With DFT-r2SCAN, we obtain for a 2D slab of ReMoSe4 a density of states within about 0.2 eV of the Fermi energy of 0.407 states/eV per atom.
With optB88-vdW, we obtain for TaNbW2 (P2/m) (+3% uniaxial strain along [010]) a density of states within about 0.2 eV of the Fermi energy of 0.658 states/eV per atom.
Calculations on ZrTa (No. 164) with rSCAN yield a density of states within about 0.2 eV of the Fermi energy of 1.531 states/eV per atom and an avg. Fermi velocity vF of 2.834 10⁵ m/s.
Calculations on LaAgSb2 (No. 129) with DFT-PBEsol (remark: doubtful) yield a density of states within about 0.2 eV of the Fermi energy of 0.264 states/eV per atom.
Calculations on CaZrPd4Bi2 (No. 166) (P = 8 GPa) with DFT-PBEsol yield a density of states within about 0.2 eV of the Fermi energy of 0.267 states/eV per atom.
With DFT-PBEsol, we obtain for Ta2TiN3 (No. 187) (P = 4 GPa) (remark: doubtful: the average over energy may be far from the value at the Fermi level itself, and can even change the other way) a density of states within about 0.2 eV of the Fermi energy of 0.411 states/eV per atom.
Calculations on HfSi3C2Ge2 (No. 156) (P = 16 GPa) with DFT-PBE yield a density of states within about 0.2 eV of the Fermi energy of 0.247 states/eV per atom.
With DFT-PBEsol, we obtain for Fe2Co (I4/mmm) (remark: not the ground state) a density of states within about 0.2 eV of the Fermi energy of 1.716 states/eV per atom, an avg. Fermi velocity vF of 2.483 10⁵ m/s, a spin polarisation near the Fermi level of 35.65 % and a highest spin moment of any atom of 1.935 Bohr magnetons.